hexagonal SnMgSeTe in No. 186 was studied in LDA, where its hole effective mass (harmonic mean over directions) equals 0.425 m₀.